Calculated properties

Within r2SCAN+rVV10, 4H-structured RbNbO₃ (C2221, zero stress) (remark: not checked against measurements; the 4H hexagonal cell's phonons weren't tested) is found to have a mean bond length of Rb of 3.009 Å, an effective coordination number of Rb of 11.7, a mean bond length of Nb of 1.953 Å and an effective coordination number of Nb of 4.9.